Relaxed structures from a DFT study of the etch step (*N)SiF3 + HF(g) + H2O(g) → *NH + H2O(g) + SiF4(g) (HF breaking the last Si-N back bond, with H2O as the proton's relay; once the site has reacted with 2 HF) on amorphous Si3N4 with 4.3 F and 4.3 NH per nm²

They can include metastable forms, forms that only their symmetry keeps from distorting, and reference structures, such as a clean host or a free molecule. Many lattices were held, and may come from another functional. Learned potentials proposed many of the starting structures, and made any amorphous part.

A slab (7 F, 20 H, 41 N and 31 Si atoms), relaxed in r2SCAN+rVV10 with the first 39 atoms held:
99
Lattice="10.7284 0 0 0.5929 10.8538 0 0 0 25" pbc="T T F"
H 2.188 4.547 6
H 5.754 2.33 6.18
H 10.494 4.261 6.169
H 3.997 7.335 6.398
H 6.981 8.052 6.418
H 3.483 2.948 6.589
H 6.258 10.457 6.727
H 5.228 4.859 6.786
Si 1.007 4.577 6.898
H 1.956 8.568 7.009
H 10.335 1.802 7.179
N 3.734 6.919 7.282
Si 5.192 1.868 7.478
N 3.711 2.662 7.536
N 8.811 6.255 7.483
H 2.967 10.382 7.474
N 5.474 0.144 7.553
H 8.732 0.884 7.606
H 11.187 8.916 7.608
N 0.959 6.191 7.706
Si 7.428 7.49 7.714
N 8.138 0.096 7.828
Si 4.791 5.75 7.882
Si 2.231 7.385 7.867
N 10.335 8.554 8.019
N 1.193 3.546 8.275
Si 10.277 6.88 8.401
N 3.258 10.443 8.433
Si 10.619 2.415 8.501
N 6.178 6.616 8.522
Si 6.697 0.455 8.707
N 6.376 2.136 8.839
Si 2.889 3.427 8.774
Si 9.291 9.658 8.783
Si 8.696 4.95 8.914
N 7.897 8.588 8.904
N 9.094 3.269 8.985
N 3.942 4.813 9.137
N 2.371 7.853 9.543
Si 2.264 0.791 9.644
N 0.541 1.162 9.607
Si 3.484 9.261 9.643
Si 7.466 3.049 9.802
N 9.79 5.973 9.788
N 7.268 4.746 9.859
N 3.1 2.251 9.991
N 4.988 8.638 10.007
Si 6.654 8.911 10.044
Si 6.437 6.198 10.202
N 9.667 10.448 10.317
N 7.113 10.533 10.344
Si 3.919 5.09 10.829
Si 10.499 0.293 10.923
N 3.41 10.554 10.864
N 7.109 7.556 11.046
Si 1.958 7.076 11.098
N 5.028 6.274 11.226
N 2.285 5.359 11.267
N 7.679 2.544 11.426
Si 10.017 5.809 11.453
Si 8.431 10.333 11.522
Si 3.63 2.443 11.636
Si 4.702 7.914 11.599
N 4.613 3.796 11.661
N 11.095 7.125 11.716
N 10.467 4.157 11.809
N 0.979 9.804 11.779
N 3.048 7.979 12.124
N 4.744 1.255 12.202
N 10.202 1.431 12.19
Si 9.3 2.882 12.203
Si 4.485 10.633 12.247
Si 1.402 4.275 12.337
N 8.96 8.888 12.433
Si 6.431 1.78 12.489
N 2.201 2.776 12.541
N 8.723 6.051 12.55
Si 7.922 7.529 12.517
Si 10.654 8.608 12.495
N 5.431 9.202 12.515
H 1.492 2.042 12.619
H 4.948 4.086 12.575
N 7.37 0.421 12.873
Si 2.194 9.308 12.913
H 10.136 0.968 13.093
H 8.722 5.474 13.382
H 5.566 9.046 13.51
N 3.28 10.495 13.53
F 6.26 2.767 13.726
F 8.908 3.156 13.726
F 1.35 5.014 13.756
F 7.033 7.544 13.848
H 7.966 10.796 13.762
N 0.918 8.726 13.932
H 1.025 7.975 14.602
Si 2.449 0.415 15.001
F 1.09 1.216 15.037
F 3.627 1.412 15.294
F 2.978 10.246 16.196
